Simulation summary

With r²SCAN+U, we obtain for BiMn2SnO6 in P1 an elastic constant (C24) of -8.4 GPa, an elastic constant (C25) of 19.5 GPa, an elastic constant (C26) of 2.9 GPa, an elastic constant (C34) of 4.6 GPa, an elastic constant (C35) of 10.2 GPa and an elastic constant (C36) of 1.6 GPa. Calculations on AgZr₃S₆ (silver zirconium sulfide) in R-3 with r2SCAN yield an elastic constant (C11) of 134 GPa, an elastic constant (C12) of 34.9 GPa, an elastic constant (C13) of 19.8 GPa, an elastic constant (C33) of 58.7 GPa, an elastic constant (C44) of 9.7 GPa and an elastic constant (C14) of -0.1 GPa. Calculations on BiIn₃Se₆ (bismuth indium selenide) in P2₁/m with r²SCAN+rVV10 yield an elastic constant (C11) of 32.5 GPa, an elastic constant (C12) of 14.1 GPa, an elastic constant (C13) of 19.9 GPa, an elastic constant (C22) of 86.1 GPa, an elastic constant (C23) of 26.9 GPa and an elastic constant (C33) of 95.1 GPa. With r2SCAN, we obtain for YTiO3F in C2/m an elastic constant (C44) of 58.2 GPa, an elastic constant (C55) of 33.0 GPa, an elastic constant (C66) of 34.4 GPa, an elastic constant (C15) of -27.1 GPa, an elastic constant (C25) of -11.2 GPa and an elastic constant (C35) of -29.3 GPa. Calculations on Cu₂ZrTe₂Se in C2/m with r2SCAN yield an elastic constant (C44) of 19.6 GPa, an elastic constant (C55) of 24.4 GPa, an elastic constant (C66) of 19.4 GPa, an elastic constant (C15) of 10.7 GPa, an elastic constant (C25) of 5.5 GPa and an elastic constant (C35) of 6.9 GPa. Calculations on rhombohedral silver bismuth selenide in R-3m with r2SCAN yield an elastic constant (C11) of 97.9 GPa, an elastic constant (C12) of 47.4 GPa, an elastic constant (C13) of 47.3 GPa, an elastic constant (C33) of 75.8 GPa, an elastic constant (C44) of 17.2 GPa and an elastic constant (C14) of 3.1 GPa. With r²SCAN+rVV10, we obtain for C14H32N2O8P2 in P-1 an elastic constant (C45) of -0.1 GPa, an elastic constant (C46) of 0.8 GPa and an elastic constant (C56) of 2.0 GPa. Calculations on CuSeF6 in P-1 with r2SCAN yield an elastic constant (C44) of 30.6 GPa, an elastic constant (C55) of 33.4 GPa, an elastic constant (C66) of 23.6 GPa, an elastic constant (C14) of 14.7 GPa, an elastic constant (C15) of 0.4 GPa and an elastic constant (C16) of 3.8 GPa. With r2SCAN, we obtain for Sc₂Ir₅SiB₂ in P4/mbm an elastic constant (C11) of 450 GPa, an elastic constant (C12) of 182 GPa, an elastic constant (C13) of 177 GPa, an elastic constant (C33) of 415 GPa, an elastic constant (C44) of 127 GPa and an elastic constant (C66) of 167 GPa. With r2SCAN, we obtain for orthorhombic lanthanum cuprate an elastic constant (C11) of 236 GPa, an elastic constant (C12) of 99.6 GPa, an elastic constant (C13) of 98.7 GPa, an elastic constant (C22) of 259 GPa, an elastic constant (C23) of 93.5 GPa and an elastic constant (C33) of 165 GPa. Calculations on intermetallic Zr₃AuIn₂ in P4/mmm with r2SCAN yield an elastic constant (C11) of 159 GPa, an elastic constant (C12) of 79.9 GPa, an elastic constant (C13) of 90.9 GPa, an elastic constant (C33) of 159 GPa, an elastic constant (C44) of 81.8 GPa and an elastic constant (C66) of 40.2 GPa. Calculations on SrMgB₂O₅ in P2₁/c with r2SCAN yield an elastic constant (C46) of -16.8 GPa.